First-principles data

β-Si3N4 in P63/m, rhenium-on-silicon substitution (Re_Si), N↑ − N↓ equivalent to 0 μB at q = -3 and 1 μB at q = -4
functional: HSE06
remark: one charge is never the lowest (negative U); an unsure charge correction; such values missed their lab check
Franck–Condon relaxation energy in charge state -3 after a vertical transition from charge state -4: 1.07 eV
HR factor, q = -3, starting at the q = -4 geometry: 20
effective vibrational energy ħΩ of the charge -3 state along the -3/-4 configuration coordinate: 47 meV
Franck–Condon relaxation energy in charge state -4 after a vertical transition from charge state -3: 1.04 eV
HR factor, q = -4, starting at the q = -3 geometry: 20
effective vibrational energy ħΩ of the charge -4 state along the -3/-4 configuration coordinate: 45 meV

amorphous silicon oxyfluoride (SiOF) whose F atomic fraction is 7% (represented by Si36F8O68), one H2O molecule, closest guest–host pair H···O at 2.30 Å, in one cell's bottleneck, bounded by a ring of 11 Si plus 11 O and centred 1.96 Å from the nearest atom of the glass without the guest
functional: transition-state theory on r²SCAN+rVV10
remark: not checked against measurements; the glass is a bond-switching model; uncertain by an order of magnitude or more; a real film may be far more permeable
log10 of that cell's dilute-gas permeability in mol/(m s Pa) at 200 °C: -14.9
log10 of that cell's dilute-gas permeability in mol/(m s Pa) at 400 °C: -14.9
log10 of that cell's dilute-gas permeability in mol/(m s Pa) at 900 °C: -14.7

a-InGaZnO (In:Ga:Zn = 2:1:1), In atom (bonded to 5 O; to 6 O without the defect; 3.22 Å from the defect) at interstitial H (charge +1; as a hydroxyl; nearest metals Ga at 2.5 Å, In at 2.6 Å, In at 2.6 Å, Zn at 2.8 Å and In at 2.9 Å)
functional: r2SCAN
remark: not checked against measurements; a learned potential made the glass; without the cell's charged background, about 0.2 eV higher per unit of positive charge; with the core hole its sign may differ
In 1s XPS binding energy shift (initial-state approximation) referenced to the mean of all In sites in the defect-free film: 0.35 eV
defect-induced initial-state shift in the In 1s binding energy of the same atom: 0.08 eV

amorphous Al2O3 with 7.2 OH per nm², reaction Ru(dmbd)(CO)3 → Ru(dmbd)(CO)2* + CO (Ru(dmbd)(CO)3 = tricarbonyl(2,3-dimethylbutadiene)ruthenium), 1.11 nm² cell, gas at 10 Pa
functional: transition-state theory on r²SCAN+rVV10
remark: this method missed its lab check on sticking probabilities; one patch of a glass that a learned potential made; the slab has a lower form
log10(r_net / s⁻¹) per site at 150 °C, competing reactions neglected: -9.2
log10(r_net / s⁻¹) per site at 250 °C, competing reactions neglected: -7.8
log10(r_net / s⁻¹) per site at 350 °C, competing reactions neglected: -6.8
log10(r_net / s⁻¹) per site at 450 °C, competing reactions neglected: -6.0

aqueous-phase B–O bond scission by H2O in the B(OH)2–OSi(OH)3 cluster model of borosilicate glass, 3 additional explicit water molecules, pure water, associative mechanism
functional: DLPNO-CCSD(T)/CBS//B3LYP-D4 plus ωB97M-V/SMD solvation
remark: this method missed its lab check; the change with temperature is unreliable
log10 of the reaction rate per bond in 1/s from the Eyring equation for pure water at 80 °C: 1.8
log10 of the reaction rate per bond in 1/s from the Eyring equation for pure water at 160 °C: 2.1

4H-SiC, carbon–silicon divacancy (V_C–V_Si), 4H polytype, charge -1, spin 1/2, on the quasi-cubic site of C and the quasi-cubic site of Si, about Cs symmetry, nucleus: Si with 4 C at 1.84 to 1.90 Å, 1.84 Å from the atom with the most spin
functional: PBEsol on HSE06 geometries
remark: a mean over unlike nuclei or directions; the isotropic part lacks core polarization
isotropic part of the ²⁹Si hyperfine tensor: 18.8 MHz
anisotropic HF interaction constant b for ²⁹Si (defined by A∥ = a + 2b): 0.50 MHz

InGaZnO4 in P2/m, Mn on Ga's site, Ga and Zn ordered in rows, charge +1, spin 3/2, about Cs symmetry, nucleus: In with 6 O at 2.13 to 2.26 Å, 3.62 Å from the atom with the most spin, mean of 2 alike
functional: PBEsol on HSE06 geometries
remark: the isotropic part lacks core polarization
A_iso(¹¹⁵In): 15.2 MHz
¹¹⁵In anisotropic HF coupling A_aniso (A∥ = A_iso + 2A_aniso): 1.21 MHz

aqueous half-reaction [MoO2F3(H2O)]⁻ + e⁻ ⇌ [MoOF3(OH)2]²⁻
functional: ωB97M-V/SMD//B3LYP-D4 with no outer waters and a literature proton hydration energy
remark: this method missed its lab check; the method's mean absolute error on like measurements is 0.49 V
standard reduction potential E° versus the standard hydrogen electrode: -0.25 V

amorphous SiO2 with 4.1 Si-CH3 per nm², band of the symmetric C-H stretch of CH3 bonded to Si (6 modes per cell), A_cell = 1.5 nm²
functional: r²SCAN+rVV10
remark: such values missed their lab check in r2SCAN+rVV10; one small patch, and a learned potential made the glass
lowest harmonic frequency in the band: 3019 cm^-1
highest harmonic normal-mode frequency within the band: 3062 cm^-1

SiHCl adsorbed on Ru/Si-terminated CsCl-type RuSi(110)
functional: RPBE//rev-vdW-DF2
remark: the same calculation in rev-vdW-DF2 missed its lab check
E_form (ref. SiH4(g), HCl(g), H2(g)): -1.17 eV

baddeleyite-type HfO2, ruthenium-on-hafnium substitution (Ru_Hf), charge -1, spin 1/2, about C1 symmetry, nucleus: O with 1 Ru at 2.00 Å and 2 Hf at 2.04 to 2.06 Å, 2.0 Å from the atom with the most spin
functional: HSE06
smallest-magnitude principal value of the ¹⁷O hyperfine tensor: 3.48 MHz
¹⁷O A-tensor eigenvalue of intermediate magnitude: 7.56 MHz
¹⁷O principal hyperfine coupling constant (largest in magnitude): -9.14 MHz
core spin-polarisation contribution to A_iso(¹⁷O): 1.50 MHz

monoclinic (P21/c) HfO2 with La on 6.25% of the cation sites and W on 3.12% of the cation sites, stress-free, one quasi-random Hf29La2WO64 cell
functional: PBEsol
remark: not checked against measurements
shortest pseudocubic lattice parameter: 5.135 Å
intermediate axis length of the pseudocubic unit cell: 5.207 Å
long-axis lattice parameter of the pseudocubic cell: 5.303 Å

pair of neutral C and Cl atoms in vacuum, most stable electronic state found within the spin-unrestricted approach
functional: scalar-relativistic r²SCAN
number of excess majority-spin electrons at a distance of 0.1 Å: 3
number of excess majority-spin electrons at a distance of 0.125 Å: 3
number of excess majority-spin electrons at a distance of 0.15 Å: 3
number of excess majority-spin electrons at a distance of 0.2 Å: 3
number of excess majority-spin electrons at a distance of 0.25 Å: 1
number of excess majority-spin electrons at a distance of 0.3 Å: 1

fluorite-type CoSi2 in Fm-3m, Mo on Co's site next to a vacancy of Co, in the lowest form on its migration path
functional: RPBE
remark: not checked against measurements
P_min, lowest principal value of the elastic dipole tensor Pij (P > 0 for expansion): 2.5 eV
intermediate eigenvalue of the elastic dipole tensor (positive for lattice expansion): 6.6 eV
largest principal value of the elastic dipole tensor (positive for lattice expansion): 7.3 eV

the reaction W(CH3)* → W* + CH3* on Si-terminated tetragonal WSi2(112)
functional: harmonic transition-state theory on r²SCAN+rVV10//rev-vdW-DF2
remark: the same calculation in rev-vdW-DF2 missed its lab check on barriers; the saddle has no imaginary mode on a rigid slab; an earlier saddle may be higher
log10 of the forward rate coefficient in s⁻¹ at 200 °C: 7.3
log10 of the forward rate coefficient in s⁻¹ at 300 °C: 8.1
log10 of the forward rate coefficient in s⁻¹ at 400 °C: 8.6
log10 of the reverse rate constant in s⁻¹ at 300 °C, per site at unit coverages: 9.6

net deposition reaction MoBr4 (g) + 8 SiH3Cl (g) -> MoSi2 (s) + 2 SiBr2 (g) + 4 SiCl2 (g) + 12 H2 (g)
functional: ωB97M(2) with measured sublimation enthalpies and rev-vdW-DF2's formation energy of the solid
remark: the same calculation in ωB97M-V missed its lab check
heat of reaction at 298 K (ΔH): 4.08 eV